Calculated properties

TaCa₂Li₃Se₆ (space group No. 12) by r²SCAN → energy offset between the first and second valence bands 0.02 eV
CdBiAgF₆ (space group No. 174) by r²SCAN → energy offset between the first and second valence bands 0.00 eV